{"formula": "a-Ta₀.₂₈₅₇O₀.₇₁₄₃", "case": "Eu_Ta, mean over sites", "xc": "hybrid DFT (HSE06)", "remark": "this method failed its lab check; a learned potential made the glass", "ε(0/−) − Ev [eV]": 2.16, "Ec − ε(0/−) [eV]": 2.73, "ε(−/2−) − Ev [eV]": 1.33, "Ec − ε(−/2−) [eV]": 3.55, "ε(2−/3−) − Ev [eV]": 4.05, "Ec − ε(2−/3−) [eV]": 0.84}
{"formula": "amorphous InGaZnO4", "case": "Zn vacancy, mean over sites", "xc": "DFT (r2SCAN)", "remark": "the same calculation in HSE06 failed its lab check; a learned potential made the glass", "ε(0/−) − Ev [eV]": 0.67, "ε(−/2−) − Ev [eV]": 0.58, "ε(0/2−) − Ev [eV]": 0.62}
{"formula": "amorphous Si3N4", "case": "Br on N's site, mean over sites", "xc": "hybrid DFT (HSE06)", "remark": "this method failed its lab check in oxides; a learned potential made the glass", "ε(0/−) − Ev [eV]": 2.93, "Ec − ε(0/−) [eV]": 1.28, "ε(2+/0) − Ev [eV]": 2.02, "Ec − ε(2+/0) [eV]": 2.19}
{"formula": "a-Al₀.₂₅Si₀.₁₂₅O₀.₆₂₅", "case": "electrons trapped by the film itself, mean over sites", "xc": "hybrid DFT (HSE06)", "remark": "this method failed its lab check; a learned potential made the glass; HSE06 spreads holes too much in silica; often metastable", "ε(0/−) − Ev [eV]": 5.71, "Ec − ε(0/−) [eV]": 0.03}
{"formula": "a-Zn₀.₂Sn₀.₂O₀.₆", "case": "La_Sn, mean over sites", "xc": "hybrid DFT (HSE06)", "remark": "this method failed its lab check; a learned potential made the glass", "ε(0/−) − Ev [eV]": 0.89, "Ec − ε(0/−) [eV]": 1.61}
{"formula": "a-Si₀.₃₃₃₃O₀.₆₆₆₇", "case": "Si_O, mean over sites", "xc": "hybrid DFT (HSE06)", "remark": "this method failed its lab check; a learned potential made the glass; HSE06 spreads holes too much in silica", "ε(−/2−) − Ev [eV]": 7.00, "Ec − ε(−/2−) [eV]": 0.49, "ε(2+/0) − Ev [eV]": 3.19, "Ec − ε(2+/0) [eV]": 4.31, "ε(0/2−) − Ev [eV]": 6.52, "Ec − ε(0/2−) [eV]": 0.97}
{"formula": "amorphous ZrO2", "case": "interstitial K, mean over sites", "xc": "hybrid DFT (HSE06)", "remark": "this method failed its lab check; a learned potential made the glass; the carrier often lies away from the defect", "ε(+/0) − Ev [eV]": 4.44, "Ec − ε(+/0) [eV]": 0.77}
{"formula": "a-Si₀.₄N₀.₄O₀.₂", "case": "Mo_Si, mean over sites", "xc": "DFT (r2SCAN)", "remark": "the same calculation in HSE06 failed its lab check in oxides; a learned potential made the glass", "ε(2+/+) − Ev [eV]": -0.22, "ε(+/0) − Ev [eV]": 1.08, "ε(0/−) − Ev [eV]": 2.66}
{"formula": "a-Ge₀.₃₃₃₃O₀.₆₆₆₇", "case": "Cu_Ge, mean over sites", "xc": "hybrid DFT (HSE06)", "remark": "this method failed its lab check; a learned potential made the glass", "ε(0/−) − Ev [eV]": 2.19, "Ec − ε(0/−) [eV]": 3.03, "ε(−/2−) − Ev [eV]": 3.49, "Ec − ε(−/2−) [eV]": 1.74, "ε(0/2−) − Ev [eV]": 2.84, "Ec − ε(0/2−) [eV]": 2.38}
{"formula": "a-Al₀.₄O₀.₆", "case": "Mn_Al, mean over sites", "xc": "hybrid DFT (HSE06)", "remark": "this method failed its lab check; a learned potential made the glass; often metastable; the carrier often lies away from the defect", "ε(2+/+) − Ev [eV]": 0.03, "Ec − ε(2+/+) [eV]": 5.43}
{"formula": "a-Hf₀.₃₃₃₃O₀.₆₆₆₇", "case": "Kᵢ, mean over sites", "xc": "hybrid DFT (HSE06)", "remark": "this method failed its lab check; a learned potential made the glass; the carrier often lies away from the defect", "ε(+/0) − Ev [eV]": 4.83, "Ec − ε(+/0) [eV]": 0.83}
{"formula": "amorphous HfAl2O5", "case": "O vacancy, mean over sites", "xc": "DFT (r2SCAN)", "remark": "the same calculation in HSE06 failed its lab check; a learned potential made the glass", "ε(2+/+) − Ev [eV]": 3.47, "ε(+/0) − Ev [eV]": 3.39, "ε(0/−) − Ev [eV]": 4.33, "ε(−/2−) − Ev [eV]": 4.43, "ε(2+/0) − Ev [eV]": 3.43, "ε(0/2−) − Ev [eV]": 4.38}
{"formula": "a-La₀.₄O₀.₆", "case": "Liᵢ, mean over sites", "xc": "hybrid DFT (HSE06)", "remark": "this method failed its lab check; a learned potential made the glass", "ε(+/0) − Ev [eV]": 4.11, "Ec − ε(+/0) [eV]": 0.64}
{"formula": "a-Al₀.₄₂₈₆N₀.₁₄₂₉O₀.₄₂₈₆", "case": "F_O, mean over sites", "xc": "DFT (r2SCAN)", "remark": "the same calculation in HSE06 failed its lab check in oxides; a learned potential made the glass", "ε(+/0) − Ev [eV]": 3.59, "ε(0/−) − Ev [eV]": 2.82, "ε(+/−) − Ev [eV]": 3.21}
{"formula": "amorphous TeO2", "case": "interstitial Ag, mean over sites", "xc": "hybrid DFT (HSE06)", "remark": "this method failed its lab check; a learned potential made the glass; the carrier often lies away from the defect", "ε(3+/2+) − Ev [eV]": 1.74, "Ec − ε(3+/2+) [eV]": 2.18, "ε(3+/+) − Ev [eV]": 1.10, "Ec − ε(3+/+) [eV]": 2.82}
{"formula": "a-Hf₀.₁₈₁₈Si₀.₁₈₁₈N₀.₁₈₁₈O₀.₄₅₄₅", "case": "Nᵢ, mean over sites", "xc": "hybrid DFT (HSE06)", "remark": "this method failed its lab check in oxides; a learned potential made the glass", "ε(+/0) − Ev [eV]": 1.92, "Ec − ε(+/0) [eV]": 2.47, "ε(0/−) − Ev [eV]": 2.19, "Ec − ε(0/−) [eV]": 2.20, "ε(2−/3−) − Ev [eV]": 1.87, "Ec − ε(2−/3−) [eV]": 2.51}
{"formula": "a-W₀.₂₅O₀.₇₅", "case": "Ce_W, mean over sites", "xc": "DFT (r2SCAN)", "remark": "the same calculation in HSE06 failed its lab check; a learned potential made the glass", "ε(0/−) − Ev [eV]": 1.60, "ε(−/2−) − Ev [eV]": 0.49, "ε(2−/3−) − Ev [eV]": 2.48, "ε(0/2−) − Ev [eV]": 1.04}
{"formula": "a-Zr₀.₁₈₁₈Al₀.₁₈₁₈O₀.₆₃₆₄", "case": "B_Al, mean over sites", "xc": "DFT (r2SCAN)", "remark": "the same calculation in HSE06 failed its lab check; a learned potential made the glass", "ε(+/0) − Ev [eV]": 0.30, "ε(0/−) − Ev [eV]": 3.81}
{"formula": "a-Ti₀.₃₃₃₃O₀.₆₆₆₇", "case": "Ru_Ti, mean over sites", "xc": "hybrid DFT (HSE06)", "remark": "this method failed its lab check; a learned potential made the glass", "ε(−/2−) − Ev [eV]": 3.40, "Ec − ε(−/2−) [eV]": 0.84}
{"formula": "a-Y₀.₄O₀.₆", "case": "Au_Y, mean over sites", "xc": "hybrid DFT (HSE06)", "remark": "this method failed its lab check; a learned potential made the glass; the carrier often lies away from the defect", "ε(+/0) − Ev [eV]": 0.98, "Ec − ε(+/0) [eV]": 4.22}
{"formula": "amorphous In2O3", "case": "B on In's site, mean over sites", "xc": "hybrid DFT (HSE06)", "remark": "this method failed its lab check; a learned potential made the glass; the carrier often lies away from the defect", "ε(+/0) − Ev [eV]": 0.84, "Ec − ε(+/0) [eV]": 1.28}